Relaxed structures from a DFT study of SiH3CH3 adsorbed on Si-terminated NbSi2(10-12) precovered with 6.5 Br per nm²

They can include metastable forms and reference structures, such as a clean host or a free molecule. Learned potentials proposed many of the starting structures, and made any amorphous part.

A slab (Br10CH6Nb27Si61), relaxed in rev-vdW-DF2 with the first 45 atoms held:
105
Lattice="14.3393 0 0 -4.658 10.7008 0 0 0 27.5" pbc="T T F"
Si 10.837 1.617 6
Si 6.56 2.243 6.037
Si -0.275 5.184 6
Si 9.787 5.81 6.037
Si 2.952 8.751 6
Si -1.325 9.377 6.037
Si 13.782 0.504 6.487
Si 2.67 4.071 6.487
Si 5.897 7.638 6.487
Nb 8.364 0.541 6.881
Si 4.105 1.081 6.863
Nb 11.592 4.108 6.881
Si 7.332 4.648 6.863
Nb 0.479 7.674 6.881
Si 10.559 8.215 6.863
Nb 0.284 2.986 7.313
Nb 3.511 6.553 7.313
Nb 6.738 10.12 7.313
Nb 1.702 0.082 7.744
Nb 4.929 3.648 7.744
Nb 8.156 7.215 7.744
Si 9.119 3.031 7.763
Si -1.993 6.598 7.763
Si 1.234 10.165 7.763
Si 12.238 1.901 8.138
Si 1.126 5.468 8.138
Si 4.353 9.035 8.138
Si 6.803 2.023 8.588
Si 2.526 2.649 8.626
Si 10.03 5.59 8.588
Si 5.753 6.216 8.626
Si -1.082 9.157 8.588
Si 8.981 9.783 8.626
Si 9.748 0.911 9.076
Si -1.364 4.478 9.076
Si 1.863 8.045 9.076
Nb 4.331 0.947 9.47
Si 0.071 1.487 9.451
Nb 7.558 4.514 9.47
Si 3.298 5.054 9.451
Nb 10.785 8.081 9.47
Si 6.525 8.621 9.451
Nb 10.589 3.393 9.901
Nb -0.523 6.96 9.901
Nb 2.704 10.526 9.901
Nb 12.007 0.491 10.269
Si 5.077 3.423 10.327
Nb 0.898 4.08 10.34
Si 8.323 7.002 10.324
Nb 4.13 7.628 10.29
Si -2.803 10.583 10.349
Si 8.208 2.3 10.705
Si 11.389 5.874 10.687
Si 0.337 9.412 10.718
Si 1.756 6.683 11.118
Si 4.959 10.202 11.136
Si 12.847 3.071 11.199
Si 5.959 5.984 11.206
Si 9.169 9.566 11.239
Si 2.671 2.42 11.268
Si 8.935 4.894 11.745
Si 5.74 1.317 11.752
Si -2.143 8.453 11.771
Nb 0.235 1.378 12.033
Nb 3.567 4.993 11.965
Si -0.822 5.412 12.016
Nb 6.735 8.521 11.986
Si 2.607 8.99 12.106
Si 10.428 1.832 12.158
Nb 3.39 0.185 12.439
Nb 6.572 3.785 12.425
Nb 9.802 7.36 12.436
Nb 8.007 0.788 12.841
Nb 11.165 4.383 12.829
Si 12.207 0.2 12.864
Si 4.448 7.513 12.88
Nb 0.168 7.869 12.866
Si 1.267 4.91 12.979
Si 4.232 2.769 13.098
Si 7.432 6.341 13.13
Si -3.642 9.912 13.142
Si 8.853 3.116 13.503
Si -2.227 6.663 13.516
Si 1.057 10.196 13.489
Si 5.246 9.906 13.748
Si 12.489 2.377 13.822
Si 2.407 6.827 13.945
Br 0.678 2.941 14.339
Br 6.414 5.144 14.905
Br 9.762 8.673 14.936
Br 3.57 1.445 14.97
Br 9.907 4.185 15.307
Br -1.009 7.506 15.333
Br 6.922 0.296 15.351
Br 5.582 9.208 15.91
Br 12.328 1.568 15.992
Br 2.744 6.354 16.147
H -0.752 4.648 16.705
H 1.981 3.457 17.43
H 0.797 2.132 17.59
C 1.139 3.08 18.03
Si -0.259 4.334 18.08
H 0.206 5.611 18.703
H -1.409 3.814 18.879
H 1.509 2.874 19.044

A slab (Br10CH6Nb27Si61), relaxed in rev-vdW-DF2 with the first 45 atoms held:
105
Lattice="14.3393 0 0 -4.658 10.7008 0 0 0 27.5" pbc="T T F"
Si 10.837 1.617 6
Si 6.56 2.243 6.037
Si -0.275 5.184 6
Si 9.787 5.81 6.037
Si 2.952 8.751 6
Si -1.325 9.377 6.037
Si 13.782 0.504 6.487
Si 2.67 4.071 6.487
Si 5.897 7.638 6.487
Nb 8.364 0.541 6.881
Si 4.105 1.081 6.863
Nb 11.592 4.108 6.881
Si 7.332 4.648 6.863
Nb 0.479 7.674 6.881
Si 10.559 8.215 6.863
Nb 0.284 2.986 7.313
Nb 3.511 6.553 7.313
Nb 6.738 10.12 7.313
Nb 1.702 0.082 7.744
Nb 4.929 3.648 7.744
Nb 8.156 7.215 7.744
Si 9.119 3.031 7.763
Si -1.993 6.598 7.763
Si 1.234 10.165 7.763
Si 12.238 1.901 8.138
Si 1.126 5.468 8.138
Si 4.353 9.035 8.138
Si 6.803 2.023 8.588
Si 2.526 2.649 8.626
Si 10.03 5.59 8.588
Si 5.753 6.216 8.626
Si -1.082 9.157 8.588
Si 8.981 9.783 8.626
Si 9.748 0.911 9.076
Si -1.364 4.478 9.076
Si 1.863 8.045 9.076
Nb 4.331 0.947 9.47
Si 0.071 1.487 9.451
Nb 7.558 4.514 9.47
Si 3.298 5.054 9.451
Nb 10.785 8.081 9.47
Si 6.525 8.621 9.451
Nb 10.589 3.393 9.901
Nb -0.523 6.96 9.901
Nb 2.704 10.526 9.901
Si 5.091 3.424 10.318
Nb 0.898 4.059 10.346
Si 8.318 7.013 10.333
Nb 4.112 7.638 10.283
Nb 12.019 0.511 10.406
Si -2.782 10.563 10.353
Si 8.179 2.29 10.693
Si 11.406 5.869 10.702
Si 0.337 9.428 10.712
Si 1.736 6.658 11.134
Si 9.289 9.548 11.057
Si 2.686 2.382 11.232
Si 12.871 3.121 11.216
Si 5.942 5.981 11.187
Si 4.977 10.211 11.195
Si 5.727 1.299 11.704
Si 8.94 4.967 11.722
Si -2.152 8.468 11.713
Nb 0.301 1.335 12.01
Nb 3.546 4.979 11.966
Nb 6.703 8.467 12.012
Si 10.274 1.872 12.054
Si -0.778 5.447 12.071
Si 2.536 9.006 12.133
Nb 3.413 0.171 12.435
Nb 6.578 3.787 12.404
Nb 9.765 7.394 12.487
Nb 0.129 7.922 12.829
Nb 7.958 0.868 12.911
Nb 11.177 4.399 12.88
Si 4.342 7.441 12.874
Si 4.251 2.744 13.041
Si 1.247 4.545 12.959
Si 8.241 10.181 13.147
Si 12.307 1.771 13.158
Si 7.378 6.308 13.225
Si -3.611 9.865 13.437
Si -2.268 6.755 13.476
Si 8.857 3.225 13.567
Si 4.916 9.656 13.765
Si 1.098 10.173 13.757
Si 2.244 6.63 13.853
H 6.638 0.909 14.197
Br 0.677 2.79 14.401
Br 6.042 4.993 14.834
Br 3.759 1.474 14.95
Br 9.025 6.692 15.06
H 8.821 3.377 15.178
Br -1.057 7.503 15.295
Si 8.217 1.733 15.428
Br 11.729 4.001 15.39
Br -3.806 10.035 15.757
Br 5.575 8.976 15.866
H 6.966 2.31 16.011
Br 2.567 6.02 16.03
Br 1.562 9.746 16.037
H 10.428 1.211 16.51
C 9.404 1.411 16.846
H 9.047 0.55 17.43
H 9.396 2.305 17.486

A slab (Br10CH6Nb27Si61), relaxed in rev-vdW-DF2 with the first 45 atoms held:
105
Lattice="14.3393 0 0 -4.658 10.7008 0 0 0 27.5" pbc="T T F"
Si 10.837 1.617 6
Si 6.56 2.243 6.037
Si -0.275 5.184 6
Si 9.787 5.81 6.037
Si 2.952 8.751 6
Si -1.325 9.377 6.037
Si 13.782 0.504 6.487
Si 2.67 4.071 6.487
Si 5.897 7.638 6.487
Nb 8.364 0.541 6.881
Si 4.105 1.081 6.863
Nb 11.592 4.108 6.881
Si 7.332 4.648 6.863
Nb 0.479 7.674 6.881
Si 10.559 8.215 6.863
Nb 0.284 2.986 7.313
Nb 3.511 6.553 7.313
Nb 6.738 10.12 7.313
Nb 1.702 0.082 7.744
Nb 4.929 3.648 7.744
Nb 8.156 7.215 7.744
Si 9.119 3.031 7.763
Si -1.993 6.598 7.763
Si 1.234 10.165 7.763
Si 12.238 1.901 8.138
Si 1.126 5.468 8.138
Si 4.353 9.035 8.138
Si 6.803 2.023 8.588
Si 2.526 2.649 8.626
Si 10.03 5.59 8.588
Si 5.753 6.216 8.626
Si -1.082 9.157 8.588
Si 8.981 9.783 8.626
Si 9.748 0.911 9.076
Si -1.364 4.478 9.076
Si 1.863 8.045 9.076
Nb 4.331 0.947 9.47
Si 0.071 1.487 9.451
Nb 7.558 4.514 9.47
Si 3.298 5.054 9.451
Nb 10.785 8.081 9.47
Si 6.525 8.621 9.451
Nb 10.589 3.393 9.901
Nb -0.523 6.96 9.901
Nb 2.704 10.526 9.901
Nb 12.015 0.495 10.29
Si 5.083 3.449 10.349
Nb 0.896 4.06 10.272
Si 8.304 6.99 10.325
Nb 4.125 7.646 10.34
Si -2.789 10.569 10.324
Si 8.222 2.277 10.72
Si 11.435 5.867 10.704
Si 0.277 9.441 10.687
Si 12.844 3.067 11.136
Si 4.983 10.25 11.118
Si 2.715 2.434 11.239
Si 1.734 6.638 11.2
Si 9.187 9.552 11.205
Si 5.899 5.987 11.268
Si -2.178 8.461 11.743
Si 5.744 1.318 11.773
Si 8.966 4.883 11.752
Nb 0.282 1.389 11.987
Nb 3.464 4.949 12.034
Nb 6.795 8.56 11.963
Si 2.405 8.978 12.014
Si 10.491 1.855 12.105
Si -0.686 5.399 12.157
Nb 3.349 0.227 12.437
Nb 6.618 3.751 12.439
Nb 9.798 7.352 12.422
Nb 11.233 4.354 12.84
Nb 0.05 7.949 12.825
Si 12.332 0.383 12.881
Nb 8.056 0.728 12.87
Si 1.095 3.771 12.869
Si 4.494 8.471 12.976
Si 4.247 2.783 13.137
Si 7.458 6.336 13.097
Si -3.681 9.908 13.13
Si 8.941 3.058 13.49
Si -2.264 6.682 13.5
Si 1.001 10.224 13.516
Si -1.204 2.777 13.749
Si 1.369 5.945 13.831
Si 5.637 10.386 13.946
Br 3.905 6.534 14.359
Br 3.32 1.547 14.931
Br 9.627 8.705 14.898
Br 6.799 5.012 14.967
Br 6.889 0.323 15.343
Br -1.223 7.76 15.299
Br 10.151 3.863 15.352
Br -0.855 2.087 15.914
Br 1.229 5.191 16.017
Br 5.972 9.889 16.142
H -3.086 10.682 16.996
H -0.146 9.845 17.443
H -3.087 9.238 18.035
C -2.835 10.308 18
H 3.987 1.332 18.324
Si -1.023 10.582 18.406
H 1.18 0.132 18.721
H -0.71 10.096 19.781

A slab (Br10CH6Nb27Si61), relaxed in rev-vdW-DF2 with the first 45 atoms held:
105
Lattice="14.3393 0 0 -4.658 10.7008 0 0 0 27.5" pbc="T T F"
Si 10.837 1.617 6
Si 6.56 2.243 6.037
Si -0.275 5.184 6
Si 9.787 5.81 6.037
Si 2.952 8.751 6
Si -1.325 9.377 6.037
Si 13.782 0.504 6.487
Si 2.67 4.071 6.487
Si 5.897 7.638 6.487
Nb 8.364 0.541 6.881
Si 4.105 1.081 6.863
Nb 11.592 4.108 6.881
Si 7.332 4.648 6.863
Nb 0.479 7.674 6.881
Si 10.559 8.215 6.863
Nb 0.284 2.986 7.313
Nb 3.511 6.553 7.313
Nb 6.738 10.12 7.313
Nb 1.702 0.082 7.744
Nb 4.929 3.648 7.744
Nb 8.156 7.215 7.744
Si 9.119 3.031 7.763
Si -1.993 6.598 7.763
Si 1.234 10.165 7.763
Si 12.238 1.901 8.138
Si 1.126 5.468 8.138
Si 4.353 9.035 8.138
Si 6.803 2.023 8.588
Si 2.526 2.649 8.626
Si 10.03 5.59 8.588
Si 5.753 6.216 8.626
Si -1.082 9.157 8.588
Si 8.981 9.783 8.626
Si 9.748 0.911 9.076
Si -1.364 4.478 9.076
Si 1.863 8.045 9.076
Nb 4.331 0.947 9.47
Si 0.071 1.487 9.451
Nb 7.558 4.514 9.47
Si 3.298 5.054 9.451
Nb 10.785 8.081 9.47
Si 6.525 8.621 9.451
Nb 10.589 3.393 9.901
Nb -0.523 6.96 9.901
Nb 2.704 10.526 9.901
Nb 12.006 0.491 10.269
Si 5.089 3.418 10.318
Nb 0.898 4.073 10.34
Si 8.329 7.017 10.315
Nb 4.127 7.634 10.286
Si -2.792 10.59 10.356
Si 8.213 2.293 10.699
Si 11.397 5.863 10.695
Si 0.344 9.424 10.72
Si 1.759 6.673 11.11
Si 4.958 10.199 11.147
Si 12.847 3.082 11.209
Si 5.956 5.995 11.201
Si 9.18 9.585 11.241
Si 2.683 2.411 11.273
Si 5.739 1.318 11.728
Si 8.967 4.943 11.723
Si -2.126 8.476 11.742
Nb 0.244 1.388 12.037
Nb 3.577 4.996 11.957
Si -0.815 5.421 12.042
Nb 6.729 8.527 11.982
Si 2.562 8.992 12.115
Si 10.448 1.828 12.157
Nb 3.439 0.181 12.446
Nb 6.606 3.798 12.38
Nb 9.813 7.388 12.415
Nb 0.174 7.883 12.833
Si 12.209 0.137 12.864
Nb 8.002 0.845 12.884
Nb 11.179 4.406 12.922
Si 4.414 7.496 12.871
Si 1.272 4.798 12.95
Si 4.276 2.788 13.079
Si 7.461 6.356 13.095
Si -3.608 9.927 13.152
Si 8.901 3.171 13.531
Si -2.234 6.727 13.489
Si 1.115 10.145 13.726
Si 12.486 2.287 13.774
Si 5.102 9.781 13.763
Si 2.372 6.732 13.915
H 6.878 0.768 14.329
Br 0.724 2.951 14.379
Br 6.551 5.172 14.888
Br 9.781 8.665 14.922
Br 3.715 1.473 14.96
H 8.829 3.307 15.178
Br -1.026 7.519 15.287
Si 8.039 1.814 15.395
Br 11.024 4.766 15.573
H 6.766 2.476 15.807
Br 12.47 1.477 15.948
Br 5.621 9.017 15.874
Br 1.451 9.746 16.045
Br 2.742 6.08 16.066
H 9.99 1.102 16.809
C 8.931 1.326 16.965
H 8.436 0.45 17.404
H 8.834 2.18 17.654

A slab (Br10CH6Nb27Si61), relaxed in rev-vdW-DF2 with the first 45 atoms held:
105
Lattice="14.3393 0 0 -4.658 10.7008 0 0 0 27.5" pbc="T T F"
Si 10.837 1.617 6
Si 6.56 2.243 6.037
Si -0.275 5.184 6
Si 9.787 5.81 6.037
Si 2.952 8.751 6
Si -1.325 9.377 6.037
Si 13.782 0.504 6.487
Si 2.67 4.071 6.487
Si 5.897 7.638 6.487
Nb 8.364 0.541 6.881
Si 4.105 1.081 6.863
Nb 11.592 4.108 6.881
Si 7.332 4.648 6.863
Nb 0.479 7.674 6.881
Si 10.559 8.215 6.863
Nb 0.284 2.986 7.313
Nb 3.511 6.553 7.313
Nb 6.738 10.12 7.313
Nb 1.702 0.082 7.744
Nb 4.929 3.648 7.744
Nb 8.156 7.215 7.744
Si 9.119 3.031 7.763
Si -1.993 6.598 7.763
Si 1.234 10.165 7.763
Si 12.238 1.901 8.138
Si 1.126 5.468 8.138
Si 4.353 9.035 8.138
Si 6.803 2.023 8.588
Si 2.526 2.649 8.626
Si 10.03 5.59 8.588
Si 5.753 6.216 8.626
Si -1.082 9.157 8.588
Si 8.981 9.783 8.626
Si 9.748 0.911 9.076
Si -1.364 4.478 9.076
Si 1.863 8.045 9.076
Nb 4.331 0.947 9.47
Si 0.071 1.487 9.451
Nb 7.558 4.514 9.47
Si 3.298 5.054 9.451
Nb 10.785 8.081 9.47
Si 6.525 8.621 9.451
Nb 10.589 3.393 9.901
Nb -0.523 6.96 9.901
Nb 2.704 10.526 9.901
Nb 12.008 0.492 10.271
Si 5.077 3.423 10.326
Nb 0.898 4.079 10.34
Si 8.323 7.003 10.324
Nb 4.13 7.629 10.29
Si -2.803 10.583 10.349
Si 8.208 2.3 10.705
Si 11.39 5.873 10.688
Si 0.337 9.412 10.719
Si 1.756 6.682 11.119
Si 4.958 10.201 11.136
Si 12.846 3.071 11.201
Si 5.959 5.985 11.205
Si 9.169 9.566 11.239
Si 2.671 2.42 11.268
Si 8.935 4.895 11.743
Si 5.739 1.317 11.751
Si -2.143 8.453 11.77
Nb 0.236 1.379 12.033
Nb 3.567 4.993 11.964
Si -0.82 5.412 12.017
Nb 6.736 8.522 11.986
Si 2.606 8.989 12.105
Si 10.428 1.833 12.157
Nb 3.39 0.185 12.439
Nb 6.571 3.785 12.423
Nb 9.802 7.36 12.436
Nb 8.007 0.787 12.84
Nb 11.164 4.383 12.829
Si 12.206 0.205 12.868
Si 4.448 7.515 12.88
Nb 0.169 7.868 12.866
Si 1.268 4.907 12.981
Si 4.232 2.769 13.097
Si 7.431 6.342 13.129
Si -3.642 9.912 13.142
Si 8.85 3.115 13.498
Si -2.227 6.663 13.514
Si 1.057 10.195 13.488
Si 5.25 9.91 13.749
Si 12.488 2.382 13.831
Si 2.408 6.825 13.949
Br 0.681 2.938 14.341
Br 6.41 5.146 14.903
Br 9.759 8.672 14.936
Br 3.575 1.445 14.968
Br 9.893 4.192 15.301
Br -1.015 7.516 15.335
Br 6.924 0.294 15.351
Br 5.591 9.22 15.912
Br 12.339 1.598 16.012
Br 2.753 6.347 16.144
H -0.407 4.587 16.653
H 11.407 5.791 17.868
H 11.296 4.034 18.145
Si -0.669 4.776 18.11
C 11.829 4.949 18.437
H 0.054 6.007 18.552
H -0.106 3.605 18.846
H 11.637 5.133 19.504

A slab (Br10CH6Nb27Si61), relaxed in rev-vdW-DF2 with the first 45 atoms held:
105
Lattice="14.3393 0 0 -4.658 10.7008 0 0 0 25" pbc="T T F"
Si 10.837 1.617 6
Si 6.56 2.243 6.037
Si -0.275 5.184 6
Si 9.787 5.81 6.037
Si 2.952 8.751 6
Si -1.325 9.377 6.037
Si 13.782 0.504 6.487
Si 2.67 4.071 6.487
Si 5.897 7.638 6.487
Nb 8.364 0.541 6.881
Si 4.105 1.081 6.863
Nb 11.592 4.108 6.881
Si 7.332 4.648 6.863
Nb 0.479 7.674 6.881
Si 10.559 8.215 6.863
Nb 0.284 2.986 7.313
Nb 3.511 6.553 7.313
Nb 6.738 10.12 7.313
Nb 1.702 0.082 7.744
Nb 4.929 3.648 7.744
Nb 8.156 7.215 7.744
Si 9.119 3.031 7.763
Si -1.993 6.598 7.763
Si 1.234 10.165 7.763
Si 12.238 1.901 8.138
Si 1.126 5.468 8.138
Si 4.353 9.035 8.138
Si 6.803 2.023 8.588
Si 2.526 2.649 8.626
Si 10.03 5.59 8.588
Si 5.753 6.216 8.626
Si -1.082 9.157 8.588
Si 8.981 9.783 8.626
Si 9.748 0.911 9.076
Si -1.364 4.478 9.076
Si 1.863 8.045 9.076
Nb 4.331 0.947 9.47
Si 0.071 1.487 9.451
Nb 7.558 4.514 9.47
Si 3.298 5.054 9.451
Nb 10.785 8.081 9.47
Si 6.525 8.621 9.451
Nb 10.589 3.393 9.901
Nb -0.523 6.96 9.901
Nb 2.704 10.526 9.901
Nb 12.003 0.492 10.269
Si 5.072 3.43 10.321
Nb 0.901 4.074 10.342
Si 8.319 6.998 10.313
Nb 4.127 7.629 10.289
Si -2.792 10.591 10.358
Si 8.204 2.296 10.697
Si 11.399 5.867 10.68
Si 0.328 9.419 10.736
Si 1.752 6.681 11.125
Si 4.951 10.201 11.133
Si 12.851 3.063 11.194
Si 5.963 5.991 11.192
Si 9.144 9.547 11.203
Si 2.675 2.433 11.323
Si 8.939 4.89 11.735
Si 5.725 1.322 11.757
Si -2.14 8.441 11.78
Nb 3.588 4.998 11.947
Nb 0.24 1.367 12.047
Si -0.798 5.399 12.019
Nb 6.728 8.524 11.98
Si 2.589 8.995 12.126
Si 10.424 1.829 12.154
Nb 6.568 3.796 12.399
Nb 9.8 7.341 12.413
Nb 3.351 0.166 12.499
Nb 7.992 0.794 12.83
Nb 11.17 4.368 12.817
Si 12.195 0.201 12.867
Si 4.446 7.515 12.875
Nb 0.168 7.857 12.867
Si 1.297 4.894 12.989
Si 7.441 6.344 13.103
Si -3.714 9.861 13.093
Si 4.231 2.774 13.214
Si 8.847 3.119 13.485
Si -2.226 6.638 13.493
Si 1.006 10.222 13.503
Si 5.233 9.917 13.742
Si 12.493 2.369 13.837
Si 2.409 6.837 13.941
Br 0.738 2.891 14.342
H -1.577 10.665 14.824
Br 6.454 5.188 14.877
Br 9.635 8.592 14.873
Br 6.883 0.402 15.316
Br 9.903 4.183 15.293
Br -0.957 7.334 15.341
Br 4.032 2.909 15.513
Br 5.574 9.257 15.915
Br 12.367 1.625 16.028
Br 2.714 6.519 16.17
Si -1.968 10.673 16.327
H 1.769 1.121 16.519
H -2.728 9.423 16.571
H 0.116 9.759 17.333
H 4.798 0.844 17.402
C -0.498 10.659 17.485
H -0.906 10.616 18.508
